Computed values

HSE06 with spin-orbit coupling where it matters, over all directions gives monoclinic Sr4TiSn5O16 (space group Cm) (carriers: electrons) an electron effective mass m* of 0.46 m_0.